First-principles data

Compound & Symmetry & Case & Method & Result & observed \\
\hline
cubic Ba$_{2}$Ir & Fm$\bar{3}$m & - & r2SCAN+rVV10 & ΔE$_{f}$ -0.17 eV/atom & - \\
tetragonal TlGaSe$_{2}$ & I4/mcm & - & HSE06 & computed smallest direct band-gap energy E$_{g}$,dir 0.93 eV & - \\
monoclinic CaCo$_{2}$O$_{4}$ & P2/m & temperature: 300 & Boltzmann equation in PET-OMAD, on a structure that the potential relaxed and DFT didn't & average κ$_{L}$ at room temperature (MLIP, BTE) 21.33 W/(m K); largest eigenvalue of the κ$_{l}$ tensor at room temperature (MLIP + BTE) 31.37 W/(m K); phonon thermal conductivity κ$_{ph}$ in the direction where it is lowest, from the Boltzmann equation with an ML potential at room temperature 9.27 W/(m K); κ$_{L}$ anisotropy (max/min) at room temperature from the phonon BTE with an ML potential 3.38; isotropic average of κ$_{l}$ at room temperature in the absence of isotopic disorder (MLFF-based Boltzmann transport calculation) 21.55 W/(m K); average phonon linewidth as a percentage of frequency at room temperature from a BTE calculation with a machine learning potential (MLP) 0.9 % & - \\
hexagonal BaMo$_{3}$Te$_{3}$ & P6$_{3}$/m & - & r2SCAN & ρ$_{calc}$ 7.22 g/cm^3; energy relative to the most stable decomposition products 70 meV atom⁻¹; cohesive energy 4.40 eV/atom & - \\
D022 TaPd$_{3}$ & I4/mmm & - & r2SCAN with the coupling to phonons & r2SCAN Sommerfeld coefficient 3.67 mJ/(mol K²) & - \\
orthorhombic Al(CN$_{2}$)F & Pmmm & - & r2SCAN & ΔE$_{f}$ -1.40 eV/atom & - \\
cubic Cs$_{2}$KRhF$_{6}$ & Fm$\bar{3}$m & - & r2SCAN+rVV10 & ρ$_{calc}$ 4.78 g/cm^3; energy relative to the most stable decomposition products -55 meV atom⁻¹; cohesive energy 4.07 eV/atom & density 4.59 g/cm³ (elpasolite, powder) \\
cubic Li$_{2}$TbTl & Fm$\bar{3}$m & - & r2SCAN & volume per atom 19.8 Å3/atom & - \\
rhombohedral Hf$_{5}$H$_{3}$ & R$\bar{3}$m & - & PBEsol, from the Fermi surface & mean intraband plasma frequency 3.29 eV & - \\
cubic Pa$_{3}$Te & Pm$\bar{3}$m & - & anisotropic Eliashberg theory in PBEsol & anisotropic Eliashberg T$_{c}$ 0.0 K & - \\
SrB2S4 & R-3 & - & r2SCAN & ρ$_{calc}$ 2.49 g/cm^3; energy relative to the most stable decomposition products 13 meV atom⁻¹; cohesive energy 4.80 eV/atom & - \\
triclinic Ag$_{2}$W$_{2}$O$_{7}$ & P$\bar{1}$ & - & an independent-particle absorption spectrum (r2SCAN, shifted to HSE06's gap) & birefringence at a wavelength of 589 nm 0.119; refractive index at 589 nm 2.27; computed optical absorption edge minus bandgap 0.10 eV & - \\
tetragonal BaCaTi$_{2}$N$_{4}$ & P4mm & - & r2SCAN & computed smallest direct band-gap energy E$_{g}$,dir 1.18 eV & - \\
Ca3CCl & P3m1 & - & r2SCAN & ρ$_{calc}$ 2.19 g/cm^3; N(E$_{F}$) 0.444 per eV per atom & - \\
tetragonal PbMgAu$_{2}$S$_{4}$ & I$\bar{4}$ & - & r2SCAN+rVV10 & ρ$_{calc}$ 6.52 g/cm^3; energy relative to the most stable decomposition products 287 meV atom⁻¹; cohesive energy 3.45 eV/atom; N(E$_{F}$) 0.11 per eV per atom & - \\
tetragonal ZrSiSe & P4/nmm & - & r2SCAN & ΔE$_{f}$ -1.20 eV/atom & - \\